Calculated properties

La(C3H2O4)2(H2O)7⁻ (aq), tricapped trigonal prismatic, singlet, ligand bound by 2 carboxyl O; ligand, in any protonation state: malonate
functional: ωB97M-V/SMD//B3LYP-D4 with no outer waters
La IAO atomic charge: 1.64 e
mean intrinsic atomic orbital charge per malonate ligand: -1.53 e
⟨q_IAO⟩ of the H₂O ligands: 0.06 e
max q_IAO(H): 0.420 e